| crystal | space group | functional | largest atomic magnetic moment [μB] | Js [T] | abs(P(EF)) [%] | FM stabilisation energy against the most favourable competing order [meV per magnetic atom] |
|---|---|---|---|---|---|---|
| Fe2Pd2Pt | I4/mmm, No. 139 | DFT (r2SCAN) | 3.31 | 1.22 | 56 | 17 |